{"formula": "Ag2AuSn", "sg": "#25", "xc": "LDA (VWN)", "DOS within ~0.2 eV of E_F [states/eV per atom]": 0.279}
{"formula": "Ta2O5", "sg": "#139", "xc": "r2SCAN", "unit-cell parameter a [Å]": 5.247, "unit-cell parameter c [Å]": 9.554, "crystallographic density D_x [g/cm3]": 5.580, "average nearest-neighbor distance ⟨d_NN⟩ [Å]": 1.906, "observed": "Ta2O5 (β (orthorhombic)): density 8.18 g/cm³ (296 K)"}